Simulation summary

When a (001)-oriented Tl2Cd3Te4 surface [No. 72] is calculated with r2SCAN+rVV10, the ionization potential is 4.45 eV.
We ran DFT (r2SCAN) on W2OsC [No. 166] and found that its bulk modulus is 349 GPa.
When MoMn3C2 [No. 164] (double counting: fixed, bands: r2scan, kelvin: 600) is calculated with r2SCAN+DMFT at 600 K with a fixed double counting, the magnetic ions' share of the states at the poorer edge of the gap by DMFT, taken as 0 if there is no gap or a wide band sets it is 0.00 %.
When TaV2C2 [No. 11] is calculated with DFT (r2SCAN), the volume is 11.2 Å³/atom.
We ran DFT-PBEsol on V2CrH6 [No. 71] and found that its largest atomic moment is 1.04 μB, its magnetisation is 0.00 T, its size of the spin polarisation at Fermi level is 0.00 % and its lead of parallel spins over the best other order is -43 meV per magnetic atom.
We ran DFT (r2SCAN) on Bi6IrO12 [No. 148] (remark: the magnetic order is undecided) and found that its magnetic moment is 0.00 μB/atom.
We ran r2SCAN+rVV10 on NbVO4F2 [No. 2] (NM calculation) and found that its formation energy is -2.85 eV/atom.
When SrLaFe3O7 [No. 35] is calculated with r2SCAN+U, the shear modulus is 36 GPa and the Young's modulus is 96 GPa.
We ran r2SCAN+rVV10 on SiTeO5 [No. 70] and found that its volume is 17.1 Å³/atom.
When VOF [No. 14] is calculated with r2SCAN+U, the magnetic moment is 0.00 μB/atom.
When Cs8AuTl6In5 [R-3] is calculated with r2SCAN+rVV10, the calculated least direct gap is 0.73 eV.
When a (115)-oriented Mn4OsIrPd4 surface [No. 38] is calculated with DFT (r2SCAN), the surface energy is 1.78 J/m2.